Y2CuGa (Fm-3m) by OFR2 -> ΔHf -0.45 eV/atom
Zr3PtRh2Zn3 (P-62m) by r²SCAN -> ΔHf -0.75 eV/atom
CsSrH2F (P4/mmm) by r²SCAN -> ΔHf -1.55 eV/atom
TaS2H (R3m) by RPA@r2SCAN -> ΔHf -1.04 eV/atom
Cs2SrPb2Se2S2 (C2/m) by PET-MAD-S 1.6+D3(BJ) (machine-learned potential) -> ΔHf -1.35 eV/atom
SrZrPt2Zn2 (P-3m1) by LDA -> ΔHf -0.71 eV/atom
Cs3KRb2Au3Cl3 (Cm) by r2SCAN+D3(BJ) -> ΔHf -1.25 eV/atom
Na2Al2S3Se (C2) by SCAN (remark: doubtful: it includes the strain energy of another functional's geometry) -> ΔHf -1.40 eV/atom
HfZnIn2 (P4/mmm) by r2SCAN+rVV10 (remark: doubtful: it includes the strain energy of another functional's geometry) -> ΔHf -0.21 eV/atom
Mg3CuNi2In3 (P-62m) by MACE-MPA-0 (machine-learned potential) -> ΔHf -0.10 eV/atom
YGa3N4 (I-42m) by SevenNet-l3i5 (machine-learned potential) -> ΔHf -0.66 eV/atom
HfZrN (Cmmm) by r2SCAN+SOC -> ΔHf -1.37 eV/atom
Cd3PBrI2 (Pm) by r²SCAN -> ΔHf -0.70 eV/atom
Cd3Hg3Se2TeS3 (Cm) by MS1 (remark: doubtful: it includes the strain energy of another functional's geometry) -> ΔHf -0.35 eV/atom
K2SrGeCl6 (R3) by MACE-MPA-0 (machine-learned potential) -> ΔHf -1.88 eV/atom
Ti2Cr2C3 (C2/m) by r²SCAN -> ΔHf -0.57 eV/atom
VIrGa (P-62m) by LDA (remark: doubtful: it includes the strain energy of another functional's geometry) -> ΔHf -0.49 eV/atom
SrPb5Se6 (C2/m) by PBEsol -> ΔHf -0.79 eV/atom
Pb2ZnO3 (Immm) by HSE06 -> ΔHf -0.87 eV/atom
Zr5Cr (Cmmm) by PBEsol (remark: doubtful: it relaxed to a cell whose proportions differ from the given one's by over 8%) -> ΔHf 0.11 eV/atom
Sn3Te5Se (R3) by rVV10 -> ΔHf -0.15 eV/atom
TlInBr3 (R3) by PET-OMAD-S (machine-learned potential) -> ΔHf -0.87 eV/atom
SnGeSSe (R3m) by PBEsol (remark: doubtful: it relaxed to a cell whose proportions differ from the given one's by over 8%) -> ΔHf -0.35 eV/atom
Y4RuCu3 (P4/mmm) by r2SCAN+rVV10 -> ΔHf -0.28 eV/atom
Sr2AuO2Br (R-3m) by r2SCAN+D3(BJ)-ATM -> ΔHf -2.29 eV/atom
Nb2SnS6 (P-3m1) by r2SCAN+rVV10 -> ΔHf -1.01 eV/atom
PbSnO3 (Pnma) by HSE06 -> ΔHf -1.36 eV/atom
MgLa4Zn (P4/mmm) by HSE06 (remark: doubtful: it includes the strain energy of another functional's geometry) -> ΔHf -0.15 eV/atom
Sr2OTe (P4/nmm) by MACE-MPA-0 (machine-learned potential) -> ΔHf -2.29 eV/atom
YPt4Ag (F-43m) by PET-MAD-S 1.6 (machine-learned potential) -> ΔHf -0.79 eV/atom
Ti2Cr (Cmcm) by SevenNet-l3i5 (machine-learned potential) -> ΔHf -0.05 eV/atom
TiTa2VC3 (R3m) by PBEsol -> ΔHf -0.66 eV/atom